{"formula": "gas-phase dissociative electron attachment e⁻ + AsH(iPr) → AsH + iPr⁻", "xc": "CCSD(T)//ωB97X-D3(BJ)", "remark": "not checked against measurements", "thermodynamic threshold energy at 0 K [eV]": 2.49}
{"formula": "process TaCl4(OCH2CF3)(g) + e⁻ → TaCl4(g) + OCH2CF3⁺(g, rearranged) + 2e⁻", "xc": "B2GP-PLYP-D3(BJ)//ωB97X-D3(BJ)", "remark": "not checked against measurements", "thermodynamic threshold energy at 0 K [eV]": 12.02}
{"formula": "gas-phase dissociative ionization e⁻ + Mo(OMe) → Mo + OCH3⁺ (rearranged) + 2 e⁻", "xc": "ωB97M-V//ωB97X-D3(BJ)", "remark": "not checked against measurements", "thermodynamic threshold energy at 0 K [eV]": 10.19}
{"formula": "gas-phase electron-impact dissociative ionization ZrOBr + e⁻ → Br⁺ + ZrO + 2e⁻", "xc": "CCSD(T)//ωB97X-D3(BJ)", "remark": "not checked against measurements; some of this molecule's thresholds have a large triples correction; a ground state's spin is unsure", "thermodynamic threshold energy at 0 K [eV]": 15.75}
{"formula": "gas-phase dissociative ionization e⁻ + RuEt(CO)2 → RuEt(CO)⁺ (rearranged) + CO + 2 e⁻", "xc": "r2SCAN-D4//ωB97X-D3(BJ)", "remark": "not checked against measurements; a ground state's spin is unsure", "thermodynamic threshold energy at 0 K [eV]": 9.08}
{"formula": "the gas-phase dissociative electron attachment e⁻ + c-C2H4O → C2H3O (SMILES [CH]1CO1) + H⁻", "case": "parent molecule: ethylene oxide", "xc": "PBE0-D3(BJ)//ωB97X-D3(BJ)", "remark": "not checked against measurements", "thermodynamic threshold energy at 0 K [eV]": 3.68}
{"formula": "reaction TaO(OH)(g) + e⁻ → TaO(g) + OH⁻(g)", "xc": "CCSD(T)//ωB97X-D3(BJ)", "remark": "not checked against measurements", "thermodynamic threshold energy at 0 K [eV]": 3.20}
{"formula": "gas-phase electron-impact dissociative ionization e + PtI2 → PtI⁺ + I + 2e", "xc": "PBE0-D3(BJ)//ωB97X-D3(BJ)", "remark": "not checked against measurements; includes a large, rough spin-orbit shift", "thermodynamic threshold energy at 0 K [eV]": 11.42}
{"formula": "electron-impact ion-pair formation from gas-phase Ru(O)H2 giving rearranged RuH2⁺ and O⁻", "xc": "PBE0-D3(BJ)//ωB97X-D3(BJ)", "remark": "not checked against measurements", "thermodynamic threshold energy at 0 K [eV]": 11.02}
{"formula": "O⁻ + Ti(OH)⁺ ion-pair channel of gas-phase TiO(OH) under electron impact", "xc": "B2GP-PLYP-D3(BJ)//ωB97X-D3(BJ)", "remark": "not checked against measurements", "thermodynamic threshold energy at 0 K [eV]": 12.11}
{"formula": "gas-phase dissociative ionization e⁻ + GeMeBr → GeMe + Br⁺ + 2 e⁻", "xc": "B2GP-PLYP-D3(BJ)//ωB97X-D3(BJ)", "remark": "not checked against measurements", "thermodynamic threshold energy at 0 K [eV]": 15.25}
{"formula": "gas-phase dissociative electron attachment e⁻ + TiMeCl → TiMe⁻ + Cl", "xc": "r2SCAN-D4//ωB97X-D3(BJ)", "remark": "not checked against measurements", "thermodynamic threshold energy at 0 K [eV]": 4.39}
{"formula": "dissociative electron attachment to gas-phase SiHFBr2 yielding SiHBr2⁻ + F", "xc": "r2SCAN-D4//ωB97X-D3(BJ)", "remark": "not checked against measurements", "thermodynamic threshold energy at 0 K [eV]": 3.98}
{"formula": "gas-phase dissociative ionization e⁻ + RhCp(C2H4)(CO) → RhCp(CO) + C2H4⁺ + 2 e⁻", "xc": "r2SCAN-D4//ωB97X-D3(BJ)", "remark": "not checked against measurements; a ground state's spin is unsure", "thermodynamic threshold energy at 0 K [eV]": 12.35}
{"formula": "gas-phase dissociative ionization e⁻ + InMe(SiH3) → InMe⁺ + SiH3 + 2 e⁻", "xc": "PBE0-D3(BJ)//ωB97X-D3(BJ)", "remark": "not checked against measurements", "thermodynamic threshold energy at 0 K [eV]": 8.44}
{"formula": "the gas-phase dissociative electron attachment e⁻ + PbI3 → PbI2 + I⁻", "xc": "r2SCAN-D4//ωB97X-D3(BJ)", "remark": "not checked against measurements", "thermodynamic threshold energy at 0 K [eV]": -2.24}